Calculations on Zr₃B₂CS₂ (0001) [P3m1, No. 156] with DFT (r2SCAN) yield a surface energy of 0.05 J/m².
Calculations on LiRhZn₂ [Fm3̄m, No. 225] with DFT (r2SCAN) yield a density of 7.55 g/cm³, an energy above competing phases of -28 meV/atom, a cohesive energy of 2.92 eV/atom and a states at Fermi level of 0.29 per eV per atom.
With DFT (r2SCAN), we obtain for the point defect V_{Si}⁰ in FeNiSi₂ [P2₁, No. 4] an energy of a vacancy of the most electronegative element of 1.80 eV and a change of the net moment by a vacancy of 1.61 μB.
With DFT (r2SCAN), we obtain for Pt₂CoGa [P2/m, No. 10] an energy of formation of -0.39 eV per atom.